With LDA, we obtain for BaSb2Te4 (space group R-3m, No. 166) an enthalpy of formation of -0.5 eV atom⁻¹.
With OFR2, we obtain for TaIrCu (space group Cmcm, No. 63) an enthalpy of formation of -0.4 eV atom⁻¹.
Calculations on Mg4Hg2Te5S (space group P1) with PET-OMAD-S (machine-learned potential) yield an enthalpy of formation of -0.6 eV atom⁻¹.
With PET-OMat-S (machine-learned potential), we obtain for Zn3Al (space group P6_3/mmc, No. 194) an enthalpy of formation of 0.0 eV atom⁻¹.
With PET-OMat-S (machine-learned potential), we obtain for ZnHfN2 (space group I4_1/amd, No. 141) an enthalpy of formation of -1.0 eV atom⁻¹.
Calculations on SrSb2Sc2O7 (space group R32, No. 155) with r2SCAN+D3(BJ) yield an enthalpy of formation of -2.6 eV atom⁻¹.
Calculations on Ga7PAs6 (space group I-4m2, No. 119) with PBEsol yield an enthalpy of formation of -0.3 eV atom⁻¹.
Calculations on Ba10LaEu (space group I4/mmm, No. 139) with HSE06 yield an enthalpy of formation of 0.0 eV atom⁻¹.